Calculated properties

Q: What does PBEsol on HSE06 geometries give for the (C_O–B_Si) defect complex in alpha-quartz O2Si (space group P3221, #154) (charge -1, spin 1, about C1 symmetry, nucleus: O with 1 B at 1.47 Å and 1 Si at 1.57 Å, 2.5 Å from the atom with the most spin)?
A: The isotropic ¹⁷O hyperfine coupling a is -9.58 MHz, the axial ¹⁷O hyperfine coupling b (A∥ = a + 2b) is -2.44 MHz, the quadrupole coupling eQVzz/h of ¹⁷O is -5.66 MHz and the net spin on the atom (in its Voronoi cell) is 0.035 electrons.